With rVV10, we obtain for substitutional indium on the antimony site (In_Sb) (site 2 of 3) in GeSb3Se6 (space group P1) (substitution level 1/9) (remark: doubtful: the cells may differ in a second way, such as a distortion that only some of them made, so their differences needn't come from the stated change) a N(E) within ~0.4 eV of EF of 0.321 states/eV per atom.
Calculations on Fe2O6SnTl (space group R3) with DFT-PBEsol yield a N(E) within ~0.4 eV of EF of 0.490 states/eV per atom, a spin polarisation of the electronic states near the Fermi level of -10.03 % and a largest local magnetic moment (spin contribution) of 3.577 μB.
With DFT (LDA), we obtain for AgGe4Ni3Y2 (space group C222) a N(E) within ~0.4 eV of EF of 0.497 states/eV per atom.
With TM, we obtain for substitutional indium on the silicon site (In_Si) (9-fold site) in LaNi6Si4 (space group P-6m2) (substitution level 1/12) a N(E) within ~0.4 eV of EF of 0.576 states/eV per atom.
With DFT-PBEsol, we obtain for Lu substituting for Mo in MoP (space group P3m1) (1 in 18) a N(E) within ~0.4 eV of EF of 0.416 states/eV per atom.
Calculations on Ag2ClF2 (space group Fddd) with DFT-r2SCAN yield a N(E) within ~0.4 eV of EF of 0.495 states/eV per atom.
Calculations on CInNiRh2 (space group P4/mmm) with WC yield a N(E) within ~0.4 eV of EF of 0.608 states/eV per atom.
With DFT-r2SCAN, we obtain for a neutral gallium-on-zirconium antisite defect (Ga_Zr) in Ga5RhZr3 (space group P31m) (27-atom supercell) a N(E) within ~0.4 eV of EF of 0.398 states/eV per atom.